crystal  case  theory  remark  shortest Mn-Mn distance in the cluster [Å]  closest contact with a surface Si atom [Å]  Σq_Bader over the cluster atoms [e]  Hirshfeld net spin population N↑ − N↓ of the cluster [Bohr magnetons]  cluster–support adhesion energy, E_adh (gas-phase cluster fixed in the adsorbed geometry as reference, positive for binding) [eV]
Mn_5 on bare CoSi2(111) terminated by a Si-Co-Si trilayer  lowest flat-lying form  r²SCAN+rVV10  the flat form isn't level  2.48  2.34  2.09  0.2  15.24